DFT results

Task: estimate the r2SCAN result for Pr4Si3S12 (R3c, No. 161) (at a temperature of 600 K).
Answer: frequency below which heat is carried (50%) 40 cm-1 and frequency below which heat is carried (90%) 142 cm-1

Task: estimate the r2SCAN+rVV10 result for Rb3BP2 (C2/c, No. 15) (at a temperature of 300 K).
Answer: frequency below which heat is carried (50%) 25 cm-1 and frequency below which heat is carried (90%) 67 cm-1